Simulation summary

Calculations on CaC6 (space group R-3m) with r2SCAN + SOC (remark: The undoped crystal's own electrons and holes change the coefficient by 10 μV/K or more up to 10²¹ per cm³ at 300 K, up to 10²¹ at 600 K and up to 10²¹ at 900 K, and the second set's often at heavier doping and lower temperature too. Those values, of which some even have their sign reversed, hang on the overlap, and on giving electrons and holes the same relaxation time. r2SCAN can close a real gap. HSE06 gives these bands no gap) yield an a-axis Seebeck coefficient αa (undoped, T = 300 K) of -2 uV/K, an a-axis Seebeck coefficient αa (undoped, T = 600 K) of -4 uV/K, an a-axis Seebeck coefficient αa (undoped, T = 900 K) of -6 uV/K, a Seebeck coefficient along c at zero doping and T = 300 K of 2 uV/K, a Seebeck coefficient along c at zero doping and T = 600 K of 2 uV/K and a Seebeck coefficient along c at zero doping and T = 900 K of 1 uV/K.